Within a calculation of effective masses (r²SCAN on HSE06's structure, without spin-orbit coupling), orthorhombic Ga4Ca3O9 in #35 is found to have an energy separation between the CBM and the opposite-spin conduction band edge of 0.00 eV, a CB to CB+1 separation ΔE at the CBM k-point of 1.91 eV, a minimum energy spacing between the highest and second-highest valence bands near the band edge of 0.00 eV, a mh* along the lightest direction of 2.32 m_0, an abs(Ev↑ − Ev↓) of 0.00 eV and a vertical energy spacing from the valence band edge to the next band below of 0.20 eV. La2(CN2)3 in R-3c was studied in a calculation of effective masses (r²SCAN on HSE06's structure, without spin-orbit coupling), where its energy separation between the CBM and the opposite-spin conduction band edge equals 0.00 eV, its CB to CB+1 separation ΔE at the CBM k-point equals 0.13 eV, its minimum energy spacing between the highest and second-highest valence bands near the band edge equals 0.00 eV, its mh* along the lightest direction equals 1.52 m_0, its largest principal effective mass of holes equals 8.27 m_0 and its abs(Ev↑ − Ev↓) equals 0.00 eV. Within a calculation of effective masses (r²SCAN on HSE06's structure, without spin-orbit coupling), cubic TaSnBaTlO6 in #216 is found to have an energy separation between the CBM and the opposite-spin conduction band edge of 0.00 eV, a CB to CB+1 separation ΔE at the CBM k-point of 0.82 eV, a minimum energy spacing between the highest and second-highest valence bands near the band edge of 1.14 eV, a mh* along the lightest direction of 1.15 m_0, a largest principal effective mass of holes of 1.15 m_0 and an abs(Ev↑ − Ev↓) of 0.00 eV. Within a calculation of effective masses (r²SCAN on HSE06's structure, without spin-orbit coupling), Pb2ZrO4 in P42/mbc is found to have an energy separation between the CBM and the opposite-spin conduction band edge of 0.00 eV, a CB to CB+1 separation ΔE at the CBM k-point of 0.62 eV, a minimum energy spacing between the highest and second-highest valence bands near the band edge of 0.00 eV, a mh* along the lightest direction of 1.43 m_0, a largest principal effective mass of holes of 1.45 m_0 and an abs(Ev↑ − Ev↓) of 0.00 eV.